{"compound": "amorphous form of InGaZnO₄", "system": "O atom (bonded to 1 In and 3 Zn; 3.95 Å from the defect) at interstitial H (charge -1; as a hydroxyl; nearest metals Zn at 2.5 Å, Ga at 2.6 Å, Ga at 2.6 Å, Zn at 2.7 Å and In at 3.0 Å)", "method": "HSE06 on r2SCAN geometries", "remark": "such values missed their lab check; a learned potential made the glass; it may ionize in a larger cell; metals trap two of the electrons, and in HSE06 such forms are almost never as stable as charge +1; includes a lasting rearrangement of the glass", "electric quadrupole coupling constant C_Q of the O-17 nucleus [MHz]": 3.32}